According to DFT-HSE06, RuPd3Ir2Si3 (Imm2) has a calculated band gap of 0.0 eV.

According to DFT-r2SCAN, NiAu2 (C2/m) (at 4 GPa) has a density of states within about 0.2 eV of the Fermi level of 0.565 states/eV per atom, a spin polarisation near the Fermi level of -48.62 % and a largest spin moment on one atom of 0.637 μB.

According to SCAN, AgCa2 (I4/mcm, tetragonal) (remark: doubtful: it includes the strain energy of another functional's geometry) has a formation energy of -0.3 eV per atom.

According to DFT-r2SCAN, CaI4K2 (C2/m, monoclinic) has an elastic Debye temperature of 136.6 K.

According to DFT-PBEsol, Ga5P2As2Sb (C2) has a formation energy of -0.3 eV per atom.

At the GFN1-xTB (tight binding) level, As6In7P (R3m, rhombohedral) (remark: without LO-TO splitting) shows a highest zone-center phonon of 338 cm⁻¹.

According to PET-OMat-S (machine-learned potential), Al3CrHg2O8 (R-3m, rhombohedral) has an elastic constant C44 of 41.17 GPa, a Poisson's ratio (Hill average) of 0.354, a longitudinal speed of sound in a polycrystal of 5.702 km/s, a transverse speed of sound in a polycrystal of 2.710 km/s and an elastic Debye temperature of 402.7 K.

At the PET-OMat-S (machine-learned potential) level, UNi5 (F-43m) (+3% biaxial strain in the (111) plane) shows a lowest optical phonon at the zone centre (negative if imaginary) of 58.38 cm⁻¹.

According to DFT-HSE06, ordered Sr0.5Ca0.5S0.5Se0.5 (R3m, rhombohedral) has a calculated band gap of 3.1 eV.

At the SevenNet-l3i5 (machine-learned potential) level, GaP3Ta8 (P422, tetragonal) shows a volume of 16 Å³ per atom.

At the DFT-PBEsol level, HfAuCuIn (F-43m) (on the lattice of HfPdCuIn) shows a Poisson's ratio (Hill average) of 0.389.

At the DFT-HSE06 level, Mo2O8W (P-3m1, trigonal) (+1% biaxial strain parallel to (001)) shows a calculated band gap of 0.0 eV.